Compound, Functional, Remark, Dissociation energy at 0 K [eV]
gas-phase dissociation RhCp(SMe2)⁺ → RhCp + Me2S⁺, ωB97M-V//ωB97X-D3(BJ), not checked against measurements, 4.00